{"compound": "CsSrBr3", "space_group": "R-3", "system": "(10-11) surface, 13.4 Å film", "method": "BLYP", "electron affinity [eV]": 1.04}
{"compound": "Pb5S3Se2", "space_group": "C2/m", "system": "(110) surface, 8.0 Å film", "method": "HSEsol+SOC", "electron affinity [eV]": 3.89}
{"compound": "ScGeTaO6", "space_group": "P42nm", "system": "(100) surface, 7.0 Å film", "method": "r2SCAN meta-GGA", "electron affinity [eV]": 4.63}
{"compound": "orthorhombic BaH2TeO2F4", "space_group": "#31", "system": "(100) facet, t_film = 12.3 Å", "method": "HISS", "electron affinity [eV]": 1.35}
{"compound": "monoclinic FrGaS2", "space_group": "#15", "system": "(001) facet, t_film = 5.4 Å", "method": "TASK", "electron affinity [eV]": 0.69}
{"compound": "monoclinic barium metavanadate", "space_group": "#14", "system": "(010) facet, t_film = 5.3 Å", "method": "r2SCAN meta-GGA", "electron affinity [eV]": 3.65}
{"compound": "trigonal SrPtTeO6", "space_group": "#149", "system": "(11-20) facet, t_film = 5.2 Å", "method": "r2SCAN meta-GGA", "electron affinity [eV]": 6.14}
{"compound": "Ge2HfTiO6", "space_group": "R3m", "system": "(11-20) surface, 5.6 Å film", "method": "r2SCAN meta-GGA", "electron affinity [eV]": 3.06}